Calculated properties

Q: What does r2SCAN+rVV10 give for HfCl4 adsorbed on amorphous Si3N4 bearing 4.3 fluorine atoms and 4.3 NH groups per square nanometer (slab cell with a surface area of 1.16 nm²) (remark: one patch of a glass that a learned potential made; the slab has a lower form)?
A: The Δμ per cell on adsorption (positive for positive end outward) is -0.77 e Å, the vibrational zero-point term in the adsorption energy is 0.03 eV and the entropy of adsorption in the harmonic approximation at 250 °C and 1 bar is -171 J/(mol K).

Q: What does r2SCAN+rVV10 give for the reaction O-H* + AsH3 → O-AsH2* + H2 on non-crystalline HfO2 with 6.7 surface OH groups per square nanometer (slab cell with a surface area of 1.19 nm²) (remark: one patch of a glass that a learned potential made)?
A: The interatomic distance across the newly formed As–O bond in the relaxed product is 1.78 Å.

Task: estimate the HSE06 ΔSCF on r2SCAN+rVV10 geometries result for an N atom (in C6H18HfN3; bonded to 2 C and Hf; one of 3 alike) of the adsorbed product of the step O-H* + Hf(NMe2)4 → O-Hf(NMe2)3* + HNMe2 on AlN(10-10) with one OH adsorbed at each top-layer Al site and one H at each top-layer N site (θ = 1.08 nm⁻²) (remark: not checked against measurements; the surface is metastable, as it has a lower form; the product may have lower forms).
Answer: N 1s XPS peak shift in binding energy, with N bonded to 2 C and one Hf in vapor-phase Hf(NMe2)4 set to zero -1.10 eV

Task: estimate the PBE0-D3(BJ)//ωB97X-D3(BJ) result for gaseous RuCpCl (name: chloro(cyclopentadienyl)ruthenium) (remark: not checked against measurements; a ground state's spin is unsure).
Answer: adiabatic electron affinity (EA_a) 0.79 eV and vertical detachment energy of the anion 0.94 eV

Task: estimate the r2SCAN result for Pd_{Ti}-V_{Ti} in C54-titanium disilicide (lowest-energy state along the hop path) (remark: a rival form or path lies close; not checked against measurements).
Answer: relaxation volume ΔV_rel -4.7 Å^3

Q: What does RPBE//rev-vdW-DF2 give for RhHF5* → RhF5* + H* on Rh(111) (remark: this method puts whole depositions too far uphill)?
A: The reaction energy with each species adsorbed separately is -0.88 eV.

Task: estimate the r2SCAN+rVV10//rev-vdW-DF2 result for the reaction CH2CHC(C)O* → CHCHC(C)O* + H* on Ru(10-15) (remark: the same calculation in rev-vdW-DF2 missed its lab check).
Answer: reaction barrier measured from the adsorbed reactant 0.97 eV

Task: estimate the PBEsol + non-self-consistent spin-orbit coupling on rescaled r2SCAN geometries result for a free-standing 1.06 nm thick (110) film of IrAl in Pm-3m (5 atomic layers, 300 K, current along [001]) (remark: not checked against measurements).
Answer: ballistic conductance per unit width 10.2 G₀/nm, area-specific ballistic conductance G_bal/A 0.745 ×10¹⁵ S/m², ratio of ballistic conductance per cross-sectional area to that of the bulk 2.29 and conductivity ratio σ/σ_bulk assuming equal, constant relaxation times 1.94

Q: What does transition-state theory on rev-vdW-DF2//r2SCAN+rVV10 give for the reaction C4H9S* + NH3 → BuSH + NH2* at a full inhibitor layer of butanethiol (bound by BuSH → C4H9S* + ½ H2; 6.1 per nm²) on clean copper (111) surface (supercell area 1.48 nm², p_gas = 10 Pa) (remark: r2SCAN+rVV10 missed its lab check on layers' densities and losses; a higher saddle may lie on the way; other bonds change too)?
A: The log₁₀ of the net reaction rate per surface site (s⁻¹) at 150 °C, side reactions ignored is -19.0, the log₁₀ of the net reaction rate per surface site (s⁻¹) at 250 °C, side reactions ignored is -14.3, the log₁₀ of the net reaction rate per surface site (s⁻¹) at 350 °C, side reactions ignored is -11.6 and the log₁₀ of the net reaction rate per surface site (s⁻¹) at 450 °C, side reactions ignored is -9.8.

Task: estimate the r2SCAN on HSE06 geometries result for Ag_{Ga} in IGZO in P2/m (Ga and Zn ordered in rows, charge +1, spin 1/2, about Cs symmetry, nucleus: In with 6 O at 2.13 to 2.23 Å, 4.86 Å from the atom with the most spin, mean of 2 alike) (remark: the isotropic part lacks core polarization).
Answer: ¹¹⁵In isotropic hyperfine constant -5.64 MHz and b(¹¹⁵In) (A∥ = a + 2b) 0.30 MHz

Task: estimate the HSE06-D3(BJ)//r2SCAN+rVV10 result for bis(ethylcyclopentadienyl)ruthenium adsorbed on a full inhibitor layer of (dimethylamino)trimethylsilane (bound by SiMe3(NMe2) + H* → SiC3H9* + C2H7N; 3.4 per nm²), less one molecule per cell, on non-crystalline TiO2 with 4.1 surface OH groups per square nanometer (slab cell with a surface area of 1.46 nm²) (remark: not checked against measurements; one patch of a glass that a learned potential made).
Answer: molecular adsorption energy (negative if bound) -1.04 eV

Q: What does harmonic transition-state theory on optB88-vdW//rev-vdW-DF2 give for dissociation of adsorbed SiF2CH3 into SiFCH3* and F* on Si-terminated Mo3Si(110) (remark: the same calculation in rev-vdW-DF2 missed its lab check on barriers)?
A: The decadic logarithm of the forward rate coefficient in s⁻¹ at 200 °C is 9.1, the decadic logarithm of the forward rate coefficient in s⁻¹ at 300 °C is 9.8, the decadic logarithm of the forward rate coefficient in s⁻¹ at 400 °C is 10.2 and the common logarithm of the rate constant of the back reaction in s⁻¹ per site, at 300 °C and unit coverages is 11.4.

Q: What does r2SCAN give for an O atom (neighbours Ga at 1.86 Å (which has 4 O), Ga at 1.95 Å (4 O), Ga at 2.02 Å (4 O); 2.91 Å from the defect) at an O vacancy (charge +1; the missing O was bonded to 2 Ga and 1 Zn; nearest metals Ga at 1.8 Å, Ga at 2.1 Å, Zn at 2.4 Å, Ga at 2.8 Å and Ga at 3.2 Å) in a-GaZnO (Ga:Zn = 5:1) (remark: a learned potential made the glass; this form is never the stable one in HSE06)?
A: The site-projected s spin magnetisation (PAW sphere) is 0.015 electrons and the atomic p spin population (PAW sphere) is 0.038 electrons.

Task: estimate the LC-ωPBE-D3(BJ)/SMD//B3LYP-D4 result for the solution-phase reaction H2O + SiHCl(SiH3)2 → HCl + SiH(OH)(SiH3)2 (solvent: water) (solutes in molecular (undissociated) form, 1 M in pure water, implicit solvation only) (remark: checked against only a few measurements).
Answer: Gibbs free energy of reaction at 25 °C 17.7 kJ mol⁻¹

Q: What does rev-vdW-DF2 give for NbBr5 on the Si-terminated (10-12) surface of NbSi2 (remark: some starts fell apart, so it may be short-lived)?
A: The vibrational zero-point energy change accompanying adsorption is 0.01 eV, the net Bader charge of the adsorbate is -1.18 e, the work function change upon adsorption at one adsorbate per 1.53 nm² is 0.51 eV and the top harmonic vibrational frequency of the adsorbed species is 217 cm⁻¹.

Q: What does scalar-relativistic PBE0 give for the V + Sb system (two neutral atoms in free space) (most stable electronic state found, E = 0 for the dissociated atoms) (remark: not checked against measurements)?
A: The two-body interaction energy at 0.6 Å separation is 1059.8 eV, the two-body interaction energy at 0.7 Å separation is 612.3 eV, the two-body interaction energy at 0.8 Å separation is 379.3 eV, the two-body interaction energy at 0.9 Å separation is 248.0 eV, the two-body interaction energy at 1 Å separation is 165.9 eV and the two-body interaction energy at 1.1 Å separation is 111.1 eV.